compound	system	functional	remark	result
non-crystalline SiO2 with 4.1 surface OH groups per square nanometer	reaction O-H* + Ta(NtBu)(NMe2)3 → O-Ta(NtBu)(NMe2)2* + HNMe2 (Ta(NtBu)(NMe2)3 = (tert-butylimido)tris(dimethylamido)tantalum) at a full inhibitor layer of (dimethylamino)trimethylsilane (bound by SiMe3(NMe2) + H* → SiC3H9* + C2H7N; 2.8 per nm²), less one molecule per cell,, 1.45 nm² cell, gas at 10 Pa	transition-state theory on HSE06-D3(BJ)//r2SCAN+rVV10	not checked against measurements; includes a rearrangement of the surface; one patch of a glass that a learned potential made; the slab has a lower form; with estimated vibrations	base-10 logarithm of the reverse rate coefficient in s⁻¹ at 250 °C 6.8; log10 of the reaction probability per surface collision at 250 °C -0.8
amorphous WO3 with 4.1 OH per nm² (a model of tungsten's native oxide), carrying the product of Mo(PhEt)2 → Mo(PhEt)* + PhEt	reaction Mo(PhEt)* + H2 → Mo(H2)* + PhEt, 1.46 nm² cell	HSE06-D3(BJ)//r2SCAN+rVV10	not checked against measurements; one patch of a glass that a learned potential made; the precursor's own reaction is doubtful	ΔE, separated reactants → separated products 1.57 eV; annealed-surface reaction energy, separated reactants to separated products 1.19 eV
non-crystalline HfO2 with 6.7 surface OH groups per square nanometer	reaction MoCl5 → MoCl4* + Cl* at a full inhibitor layer of bis(dimethylamino)dimethylsilane (bound by SiMe2(NMe2)2 + H* → SiC4H12N* + C2H7N; 1.7 per nm²), less one molecule per cell,, 1.19 nm² cell, gas at 10 Pa	transition-state theory on r2SCAN+rVV10	not checked against measurements; from a constrained structure, not a true saddle; in the adsorbed product the ligand only bridges to the surface; its electronic state is in doubt; no saddle was found; one patch of a glass that a learned potential made; the product can fall back, so it assumes a further step that takes 1 s; with estimated vibrations	common logarithm of the net per-site reaction rate in s⁻¹ at 250 °C, competition from other reactions ignored 4.1; common logarithm of the net per-site reaction rate in s⁻¹ at 400 °C, competition from other reactions ignored 2.4; common logarithm of the net per-site reaction rate in s⁻¹ at 550 °C, competition from other reactions ignored -0.5
bare Mo(110)	WCl5 adsorbed, 1.12 nm² cell, gas at 10 Pa	transition-state theory on r2SCAN+rVV10	-	log10(θ) at adsorption-desorption equilibrium for the intact molecule, 250 °C, reactions ignored 0.0